r2SCAN+D4 predicts that Ga2SiS in I-42d (+1% uniaxial strain along [100]) has an ε(0) of 13.8. DFT-PBEsol gives Ge3C in Imm2 a formation energy from the elements of 0.63 eV per atom.